Simulation summary

Compound & Symmetry & System & Theory & Remark & Result \\
\hline
diamond-cubic Ge & Fd-3m & Sb on Ge's site next to a vacancy of Ge, net spin 1 μB at charge 0 and 2 μB at charge -1 & DD-r²SCAN & the spin is unsure; depends on the cell's size; such values missed their lab check & lattice relaxation energy in charge state 0, starting from the relaxed structure of charge state -1 0.01 eV; HR factor, q = 0, starting at the q = -1 geometry 1.8; accepting-mode phonon energy ħΩ for charge state 0, along the 0/-1 configuration coordinate 7 meV; lattice relaxation energy in charge state -1, starting from the relaxed structure of charge state 0 0.04 eV; HR factor, q = -1, starting at the q = 0 geometry 5.4; accepting-mode phonon energy ħΩ for charge state -1, along the 0/-1 configuration coordinate 8 meV \\
Rh & - & Ni(Rh) & RPBE & - & solute local moment 0.0 Bohr magnetons; ΔM_tot (defective minus pristine cell) 0.0 Bohr magnetons \\
bare Ru(0001) surface & - & reaction HfCp(OMe)3 → C8H13HfO3* + H* (by C-H scission; HfCp(OMe)3 = (cyclopentadienyl)trimethoxohafnium) at a full inhibitor layer of bis(dimethylamino)dimethylsilane (bound by SiMe2(NMe2)2 → SiC6H17N2* + ½ H2; 1.9 per nm²), less one molecule per cell,, 1.57 nm² surface unit cell, gas-phase pressure of 10 Pa & transition-state theory on optB88-vdW//r²SCAN+rVV10 & not checked against measurements; assumes that the H is carried off; with estimated vibrations & lg(r_net / s⁻¹) per site, competing pathways excluded, T = 150 °C 2.7; lg(r_net / s⁻¹) per site, competing pathways excluded, T = 250 °C 1.0; lg(r_net / s⁻¹) per site, competing pathways excluded, T = 350 °C -0.1 \\
[Cd(NO3)(OH)(H2O)4] (solvent: water) & - & distorted octahedral, singlet, ligand bound by 1 O; ligand, in any protonation state: nitrate & B3LYP-D4/C-PCM with no outer waters & - & bond distance d(O–H) for the H with the most positive atomic charge 0.971 Å; zero-point vibrational energy (ZPVE) 326.7 kJ mol⁻¹; coordination number of the Cd center 6 \\